harmonic transition-state theory on r2SCAN+rVV10//rev-vdW-DF2 run on step in which adsorbed CCHCHCHCC and adsorbed O react to give adsorbed CCCHCHCC and adsorbed OH on Mo(321) (remark: the same calculation in rev-vdW-DF2 missed its lab check on barriers) finished: log10(kf/s⁻¹) at 200 °C, per site at unit coverages = -3.7, log10(kf/s⁻¹) at 300 °C, per site at unit coverages = -0.7, log10(kf/s⁻¹) at 400 °C, per site at unit coverages = 1.3, log₁₀(k_−1/s⁻¹), reverse step, per site with θ = 1 for each reacting adsorbate, T = 300 °C = 3.3
harmonic transition-state theory on rev-vdW-DF2 run on reaction Ru(EtCp)(dmpd)* → Ru(CH3C(CH)CHC(CH2)CH3)(EtCp)* + H* on Ru(0001) precovered with 1.3 (EtCp) per nm², 1.59 nm² cell, dmpd: 2,4-dimethylpentadienyl (remark: this method missed its lab check on clean surfaces' barriers; the barrier may be too high, as the path starts above the reactants' lowest state; may be too fast, as any rise to the separated fragments isn't counted) finished: log10(k1/s⁻¹), forward step, T = 200 °C = 7.2, log10(k1/s⁻¹), forward step, T = 300 °C = 8.1, log10(k1/s⁻¹), forward step, T = 400 °C = 8.7